{"formula": "pristine ruthenium (0001) substrate", "case": "N atom (bonded to 2 C and Sn; one of 2 alike) of intact adsorbed Sn(NMe2)4, surface coverage 0.99 nm⁻²", "xc": "RPBE ΔSCF on r2SCAN+rVV10 geometries", "remark": "its lab check passed, but had no case like this; partly dissociated, with a bond stretched by over 18%; at best metastable, as a reacted form is lower", "N 1s core-level binding energy (CLBE, Fermi-level reference, aligned to one measured peak) [eV]": 397.29}
{"formula": "β-Si3N4(0001) termination carrying 6.0 NH2 + 6.0 NH per nm²", "case": "surface N atom (bonded to 3 H and Si; donating an H bond to Cl, donating an H bond to N; level with the adsorbate-free surface's top heavy atom) beside reacted HCl (split into Cl (with no bond to the surface) and H (on N)), surface coverage 0.67 nm⁻²", "xc": "PBEsol ΔSCF on r2SCAN+rVV10 geometries", "remark": "its lab check passed, but had no case like this; other products may be lower", "E_B(N 1s) (adsorbate-free surface E_vac = 0, calibrated to one experimental line) [eV]": 404.54, "N 1s CLS relative to the substrate component [eV]": 3.99}
{"formula": "α-cristobalite SiO2(101) with 4.9 single silanols per nm²", "case": "N atom (in a molecule with no bond to the surface; bonded to 3 H; accepting an H bond from O, donating an H bond to O) of intact adsorbed NH3, coverage 0.61 per nm²", "xc": "r2SCAN ΔSCF on r2SCAN+rVV10 geometries", "remark": "its lab check passed, but had no case like this", "E_B(N 1s) (adsorbate-free surface E_vac = 0, calibrated to one experimental line) [eV]": 405.84}
{"formula": "am-HfO2 with a surface OH concentration of 6.7 per nm²", "case": "N atom (bonded to N and O) of intact adsorbed N2O, surface coverage 0.84 nm⁻²", "xc": "PBEsol ΔSCF on r2SCAN+rVV10 geometries", "remark": "its lab check passed, but had no case like this; one small patch, and a learned potential made the glass; less sure, as electrons probably drifted into a level that the hole pulls down; functionals disagree widely", "E_B(N 1s) (adsorbate-free surface E_vac = 0, calibrated to one experimental line) [eV]": 409.86}
{"formula": "bare AlN(10-10)", "case": "surface N atom (bonded to 3 Al, and to Al of the adsorbate; level with the adsorbate-free surface's top heavy atom; one of 2 alike) beside intact adsorbed AlCl3, coverage 1.08 per nm²", "xc": "HSE06 ΔSCF on r2SCAN+rVV10 geometries", "remark": "its lab check passed, but had no case like this; at best metastable, as a reacted form is lower", "E_B(N 1s) (adsorbate-free surface E_vac = 0, calibrated to one experimental line) [eV]": 401.34, "N 1s CLS relative to the substrate component [eV]": 0.22}
{"formula": "pristine copper (111) substrate", "case": "N atom (bonded to 2 H and C, and to Cu of the surface) of intact adsorbed aniline, surface coverage 1.14 nm⁻²", "xc": "r2SCAN ΔSCF on r2SCAN+rVV10 geometries", "remark": "its lab check passed, but had no case like this", "N 1s core-level binding energy (CLBE, Fermi-level reference, aligned to one measured peak) [eV]": 400.25}
{"formula": "Mo(110), with half a layer of O in threefold hollows (2×1)", "case": "N atom (bonded to N, and to 2 Mo of the surface) of intact adsorbed N2O, coverage 0.89 per nm²", "xc": "r2SCAN ΔSCF on r2SCAN+rVV10 geometries", "remark": "at best metastable, as a reacted form is lower", "N 1s core-level binding energy (CLBE, Fermi-level reference, aligned to one measured peak) [eV]": 397.20}
{"formula": "Si(100)-p(2×2) (clean, buckled dimers)", "case": "N atom (bonded to 2 C and Ti; one of 2 alike) of intact adsorbed Ti(NMe2)4, surface coverage 0.85 nm⁻²", "xc": "PBEsol ΔSCF on r2SCAN+rVV10 geometries", "remark": "its lab check passed, but had no case like this; partly dissociated, with a bond stretched by over 18%", "E_B(N 1s) (adsorbate-free surface E_vac = 0, calibrated to one experimental line) [eV]": 403.20}